DFT results

DFT-PBEsol predicts that In2ScAsS3 [#8] (remark: doubtful) has a mean electronic relative permittivity of 6.890 and a long-wavelength refractive index (mean over directions) of 2.625.
r2SCAN+D3(BJ) gives Cs2NaLiSe2 [P-4m2] a mean electronic relative permittivity of 3.866, a long-wavelength refractive index (mean over directions) of 1.966 and a birefringence (extraordinary less ordinary index) of -0.031.
r2SCAN+D3(BJ) predicts that Ca2SnF8 [#12] (applied [010]–[001] shear of +1.5%) has a mean electronic relative permittivity of 2.166 and a long-wavelength refractive index (mean over directions) of 1.472.
DFT-PBEsol predicts that YMoN3 [Ama2] (remark: doubtful) has a mean electronic relative permittivity of 8.521, a mean lattice thermal conductivity at 300 K of 4.435 W/(m K), a mean lattice thermal conductivity at 300 K with a single isotope of each element of 4.453 W/(m K) and a long-wavelength refractive index (mean over directions) of 2.919.
DFT-r2SCAN predicts that Na2AgCl3 [#139] has a mean electronic relative permittivity of 3.041, a long-wavelength refractive index (mean over directions) of 1.744 and a birefringence (extraordinary less ordinary index) of -0.043.
DFT-r2SCAN gives CdSnGeZnSe4 [#6] (remark: doubtful) a mean electronic relative permittivity of 9.576 and a long-wavelength refractive index (mean over directions) of 3.095.
DFT-r2SCAN gives K2AgRhF6 [#225] a mean electronic relative permittivity of 3.161, a long-wavelength refractive index (mean over directions) of 1.778 and a birefringence (extraordinary less ordinary index) of 0.000.
DFT-PBEsol predicts that Sc3CuO6 [P-1] (+3% biaxial strain in the (010) plane, other dimensions held) (remark: doubtful) has a mean electronic relative permittivity of 7.206 and a long-wavelength refractive index (mean over directions) of 2.684.